[PBEsol0] In2CdF4 [#139], +1.2% biaxial strain in the (001) plane: theoretical direct gap Eg,dir = 2.506 eV
[DD-r2SCANH] Sb2S2Te [R-3m], +1.5% biaxial strain in the (0001) plane, other dimensions held: theoretical direct gap Eg,dir = 1.129 eV
[sX-LDA] ZnPS3 [#12]: theoretical direct gap Eg,dir = 3.218 eV
[HSE06] CdMgAsO4F [#15]: theoretical direct gap Eg,dir = 4.442 eV